Task: estimate the PET-OMat-S (machine-learned potential) result for MnSe4TeZn4 [#82] (lattice fixed to that of Cd4MnSe4Te).
Answer: incompressibility 21 GPa

Q: What does PET-MAD-S 1.6+D3(BJ) (machine-learned potential) give for C6H8Br4Hg2N2 [P-1]?
A: The incompressibility is 12 GPa.

Task: estimate the GFN1-xTB (tight binding) result for Ru7Ta [#225].
Answer: incompressibility 244 GPa

Task: estimate the DFT (PBEsol) result for BiLiO6Sc2 [#146] (R3 site ordering, fraction of unlike pairs = 12%).
Answer: incompressibility 95 GPa